DFT results

rev-vdW-DF2//r²SCAN+rVV10 run on a-HfO2 slab with 6.7 surface OH per nm², reaction Ru(acac)3 → Ru(acac)2* + acac* (Ru(acac)3 = tris(acetylacetonato)ruthenium), 2.39 nm² cell (remark: not checked against measurements; one patch of a glass that a learned potential made) finished: ΔE, separated reactants → adsorbed products = -0.42 eV
r²SCAN+rVV10 run on amorphous MoO3 surface bearing 4.1 OH groups per square nanometer, a model of the native oxide on Mo metal, tricarbonyl(trimethylenemethane)ruthenium adsorbed on a full inhibitor layer of aniline (bound by aniline + OH* → C6H6N* + H2O; 2.7 per nm²), 1.46 nm² cell (remark: not checked against measurements; one patch of a glass that a learned potential made) finished: molecular adsorption energy (negative if bound) = -0.78 eV
ωB97M-V//r²SCAN+rVV10 run on (110)-oriented silicon terminated with one hydrogen per topmost surface atom, methoxo(methyl)bis(methylcyclopentadienyl)hafnium adsorbed, 1.25 nm² cell (remark: not checked against measurements) finished: molecular adsorption energy (negative if bound) = -0.71 eV
r²SCAN+rVV10 run on amorphous Si3N4 with 4.3 NH2 and 4.3 NH per nm², carrying the product of N-H* + MoCp2H2 → N-MoH2(C5H5)* + CpH, reaction MoH2(C5H5)* + H2 → MoH3* + CpH, 1.16 nm² cell (remark: not checked against measurements; its edge-sharing tetrahedra may be unusually reactive; one patch of a glass that a learned potential made; the slab has a lower form) finished: ΔE, separated reactants → adsorbed products = 0.37 eV, reaction energy between isolated reactants and isolated products = 2.75 eV, net reaction energy with reactants and products at infinite separation and the surface annealed = 2.17 eV, energy required to desorb the gaseous product = 2.38 eV
transition-state theory on HSE06-D3(BJ)//r²SCAN+rVV10 (no better than guessing on published processes) run on Si(110), with one H on each top Si atom versus amorphous SiO2 with 4.1 OH per nm², initial uptake of Ge2H6 with no inhibitor, precursor at 10 Pa (remark: r2SCAN+rVV10 missed its lab check on sticking probabilities; first steps on ideal surfaces, not a film's selectivity; one patch of a glass that a learned potential made; the slab has a lower form; this approach missed its lab check on selectivity; uptake on H-terminated Si(110) is rough) finished: log10 of the uptake rate on Si(110):H relative to that on SiO2, 500 °C = -5.0, log10 of the uptake rate on Si(110):H relative to that on SiO2, 600 °C = -4.3
r²SCAN+rVV10 run on H/Si0.5Ge0.5(100)-(2×1) (two H per dimer, one on each atom), reaction MoO2Cl2 → MoO2Cl* + Cl* (opening one of the surface's Si-Ge bonds), 1.22 nm² cell (remark: one random arrangement of the alloy) finished: dTS(Mo–Ge) of the bond formed in the reaction = 2.93 Å, dTS(Cl–Si) of the bond formed in the reaction = 2.30 Å, dTS(Mo–Cl) of the bond cleaved in the reaction = 2.58 Å, dTS(Ge–Si) of the bond cleaved in the reaction = 2.76 Å, lower limit of the transition-state imaginary frequency = 113 cm-1
transition-state theory on r²SCAN+rVV10 run on bare tetragonal W2N(001) in the β-Mo2N structure, reaction HfCl4 → HfCl3* + Cl* at a full inhibitor layer of (dimethylamino)trimethylsilane (bound by SiMe3(NMe2) → SiC5H14N* + ½ H2; 2.0 per nm²), less one molecule per cell,, 1.46 nm² cell, gas at 10 Pa (remark: not checked against measurements; its electronic state is in doubt; the product can fall back, so it assumes a further step that takes 1 s; the slab has a lower form; with estimated vibrations) finished: log10 of the net rate per site in s⁻¹ at 150 °C, for this reaction in the absence of competing ones = -2.9, log10 of the net rate per site in s⁻¹ at 250 °C, for this reaction in the absence of competing ones = -2.2, log10 of the net rate per site in s⁻¹ at 350 °C, for this reaction in the absence of competing ones = -1.7
optB88-vdW//r²SCAN+rVV10 run on Co (0001), bare, H2O adsorbed on a full inhibitor layer of (dimethylamino)trimethylsilane (bound by SiMe3(NMe2) → SiC5H14N* + ½ H2; 2.0 per nm²), 1.47 nm² cell (remark: r2SCAN+rVV10 missed its lab check on layers' densities and losses) finished: molecular adsorption energy (negative if bound) = -0.45 eV
transition-state theory on optB88-vdW//r²SCAN+rVV10 run on TiN(111) with a full layer of O in the places of the next N, and H on one O in three, carrying the product of O-H* + WCl5 → O-WCl4* + HCl, reaction WCl4* + H2 → WHCl3* + HCl, 0.93 nm² cell, gas at 10 Pa (remark: not checked against measurements; the precursor's own reaction is doubtful) finished: Arrhenius activation energy for desorption of the gaseous product at 250 °C = 0.26 eV, log10 of the first-order rate constant for desorption of the gaseous product in s⁻¹ at 250 °C = 12.7
transition-state theory on r²SCAN+rVV10 run on methyl-terminated amorphous SiO2 with residual OH (2.8 Si-CH3 and 1.4 OH per nm²), a model of SiOCH, reaction O-H* + Cu(dmap)2 → O-Cu(dmap)* + Hdmap (Cu(dmap)2 = bis(1-dimethylamino-2-propoxo)copper) at a full inhibitor layer of (dimethylamino)trimethylsilane (bound by SiMe3(NMe2) + H* → SiC3H9* + C2H7N; 0.7 per nm²), 1.45 nm² cell, gas at 10 Pa (remark: not checked against measurements; one patch of a glass that a learned potential made; the slab may have a lower form; with estimated vibrations) finished: log10 of the first-order rate constant for desorption of the gaseous product in s⁻¹ at 250 °C = 8.4, log10 of the reactive sticking coefficient at 250 °C = -7.0
r²SCAN+rVV10 run on bare C54-TiSi2(001), reaction C4H12NSi* + H2O → C4H13NSi + OH* at a full inhibitor layer of bis(dimethylamino)dimethylsilane (bound by SiMe2(NMe2)2 → SiC4H12N* + C2H6N*; 1.3 per nm²), 1.57 nm² cell (remark: this method missed its lab check on layers' densities and losses; the slab has a lower form) finished: activation barrier from the adsorbed state = 0.65 eV, saddle-point energy relative to the isolated reactants = -0.14 eV, ΔE, separated reactants → adsorbed products = -1.24 eV, reaction energy between isolated reactants and isolated products = 0.00 eV, energy required to desorb the gaseous product = 1.23 eV
transition-state theory on optB88-vdW//r²SCAN+rVV10 run on Cu (111), bare, reaction HfCp2Me2 → Hf(C5H5)2Me* + Me* (HfCp2Me2 = bis(cyclopentadienyl)dimethylhafnium) at a full inhibitor layer of acetic acid (bound by AcOH → C2H3O2* + ½ H2; 6.7 per nm²), less one molecule per cell,, 1.48 nm² cell, gas at 10 Pa (remark: not checked against measurements; an unconfirmed saddle; the inhibitors move aside, over an unknown barrier; with estimated vibrations) finished: log10 of the rate constant from the adsorbed state in s⁻¹ at 250 °C = -3.2
transition-state theory on rev-vdW-DF2//r²SCAN+rVV10 run on bare Rh(111), reaction MoCl5 → MoCl4* + Cl* at a full inhibitor layer of (dimethylamino)trimethylsilane (bound by SiMe3(NMe2) → SiC5H14N* + ½ H2; 2.0 per nm²), 0.99 nm² cell, gas at 10 Pa (remark: not checked against measurements; an unconfirmed saddle; its electronic state is in doubt; r2SCAN+rVV10's magnetism here may be an artefact; the inhibitors move aside, over an unknown barrier; with estimated vibrations) finished: activation energy for reaction out of the adsorbed state from the Arrhenius equation at 400 °C = 0.39 eV, log10 of the rate constant from the adsorbed state in s⁻¹ at 400 °C = 10.3, base-10 logarithm of the reverse rate coefficient in s⁻¹ at 400 °C = 13.0, log10 of forward reaction events per site per second at 400 °C, disregarding the reverse reaction = 4.1
transition-state theory on optB88-vdW//r²SCAN+rVV10 run on w-CoO(0001) with a bridging OH density of 5.7 × 10¹⁴ cm⁻² (Co native oxide model), reaction Ru(tmm)(CO)3 → C7H5O3Ru* + H* (by C-H scission, and then H2O leaves to the gas; Ru(tmm)(CO)3 = tricarbonyl(trimethylenemethane)ruthenium) at a full inhibitor layer of ethanol (bound by EtOH + OH* → C2H5O* + H2O; 5.7 per nm²), less one molecule per cell,, 1.40 nm² cell, gas at 10 Pa (remark: not checked against measurements; from a constrained structure, not a true saddle; other bonds change too; the inhibitors move aside, over an unknown barrier; this method nearly closes the oxide's gap; with estimated vibrations) finished: base-10 logarithm of the reverse rate coefficient in s⁻¹ at 250 °C = 5.6
r²SCAN+rVV10 run on amorphous Al2O3 with 7.2 OH per nm², H2 adsorbed on a full inhibitor layer of (dimethylamino)dimethyl(octyl)silane (bound by SiMe2(nOct)(NMe2) + H* → SiC10H23* + C2H7N; 2.7 per nm²), 1.11 nm² cell (remark: this method missed its lab check on layers' densities and losses; includes a surface proton's move; one patch of a glass that a learned potential made; the slab has a lower form) finished: molecular adsorption energy (negative if bound) = -0.16 eV
optB88-vdW//r²SCAN+rVV10 run on Ru (0001), bare, reaction Ru(tmm)(CO)3 → C7H5O3Ru* + H* (by C-H scission; Ru(tmm)(CO)3 = tricarbonyl(trimethylenemethane)ruthenium) at a full inhibitor layer of octylphosphonic acid (bound by OctPO3H2 → PC8H18O3* + ½ H2; 5.7 per nm²), less one molecule per cell,, 1.57 nm² cell (remark: not checked against measurements; from a constrained structure, not a true saddle; the reference layer relaxed to a lower form) finished: saddle-point energy relative to the isolated reactants = 3.06 eV, activation barrier from the adsorbed state = 3.90 eV, transition-state destabilization by the inhibitor (positive if raised), inhibited minus uninhibited surface at their respective best sites = 5.79 eV